Task: estimate the r2SCAN meta-GGA result for orthorhombic AgPd₂(PO₄)₂ in No. 70.
Answer: plasma frequency 0.91 eV, root mean square (RMS) electron velocity on the Fermi surface 0.94 ×10⁵ m/s, interconnect figure of merit ρλ 68.6 ×10⁻¹⁶ Ω m², plasma frequency along the direction where it is lowest 0.36 eV, maximum Drude plasma frequency 1.18 eV and ρ × λ (best axis) 48.1 ×10⁻¹⁶ Ω m²